Simulation summary

compound & space group & system & lab value & theory & remark & E_vac − E_VBM [eV] \\
\hline
Cs2GeSe3 & C2/m & (20-1) slab, Cs termination above Se, from the bulk band edges & - & r2SCAN+rVV10 & - & 3.45 \\
VO(AsO4) & Pnma & (100) slab, O termination above O2As, from the bulk band edges & - & r2SCAN & - & 9.16 \\
C16H20Cl2FeMnN6O2 & P-1 & (01-2) slab, HN termination above a half layer of H, CH and C3H, from the bulk band edges & - & HSE06 & - & 6.60 \\
BaGaAlTe4 & P4/nbm & (100) surface, ending in 2 Te over BaGaAl, from the bulk band edges & - & HSE06 & - & 5.81 \\
Sr4Zn3F14 & P-62m & (11-20) slab, F termination above F and 2 Zn, from the bulk band edges & - & HSE06 & - & 9.67 \\
Cs2V5O13 & I4mm & (110) slab, O termination above O, a half layer of Cs, V and 2 O, from the bulk band edges & - & r2SCAN+U & - & 5.89 \\
MgSb4Te7 & P-3m1 & (0001) surface, ending in Te over Sb, Te and Sb, from the bulk band edges & - & r2SCAN+rVV10 & - & 4.64 \\
BaCa(O2)2 & P-1 & (1-10) slab, O termination above BaCaO2, from the bulk band edges & - & r2SCAN & - & 3.85 \\
BaGd2PdO5 & P4/mbm & (100) slab, Gd termination above 2 O, from the bulk band edges & - & HSE06 & - & 4.65 \\
PtB2S4O16 & P-1 & (-111) slab, O (out of BO) termination above O, B (out of BO) and 4 O, from the bulk band edges & - & r2SCAN+rVV10 & - & 7.50 \\
C2H4LiO5P & P2_1/c & (021) slab, a half layer of H termination above LiO, from the bulk band edges & - & HSE06 & - & 8.10 \\
Ni3Sn(PO4)4 & Pm & (001) slab, O termination above P, O, 2 O, Ni, Ni, 2 O, O, P, O, O, P, O, 2 O and Sn, from the bulk band edges & - & r2SCAN & The electron affinity lies outside the usual range, so it may be wrong & 9.04 \\
double perovskite Ba2CaMoO6 & - & (100) slab, CaMoO4 termination above O, from the bulk band edges & - & r2SCAN & - & 5.66 \\
HgZnSe2 & Pna21 & (110) surface, ending in HgSe over HgSe, from the bulk band edges & - & HSE06 & - & 5.88 \\
alpha-PrB3O6 & - & (110) slab, O termination above O and B, from the bulk band edges & - & r2SCAN & 4f levels left out & 7.89 \\
α-P3N5 & C2/c & (110) slab, a half layer of P2N4 termination above P, from the bulk band edges & - & r2SCAN & - & 6.33 \\
GaCrTaO6 & P4_2nm & (110) slab, 3 O termination above Ga2Cr2Ta2O6, from the bulk band edges & - & HSE06 & - & 7.87 \\
BaLa2FeS5 & I4/mcm & (112) slab, a half layer of Fe2S2 termination above S, from the bulk band edges & - & r2SCAN & - & 4.46 \\
wurtzite GaAs & P6_3mc & (21-30) slab, GaAs termination above GaAs, from the bulk band edges & GaAs (F-43m): ionisation energy = 5.56 eV & r2SCAN & - & 4.99 \\
anorpiment (As2S3) & - & (010) slab, S termination above S and As, from the bulk band edges & - & r2SCAN+rVV10 & - & 6.09 \\
PbGaO(BO3) & Pnma & (101) slab, O termination above B, Pb, 2 O, Pb and O, from the bulk band edges & - & HSE06 & - & 7.43 \\
post-perovskite CaPtO3 & - & (001) slab, O termination above Pt, from the bulk band edges & - & r2SCAN & - & 6.69 \\
Na2CuV2O4F6·2H2O & P2_1/c & (100) slab, F termination above Na, from the bulk band edges & - & r2SCAN & - & 6.53 \\
LiInP2O7 & P2_1 & (100) slab, O termination above O, from the bulk band edges & - & HSE06 & - & 8.79 \\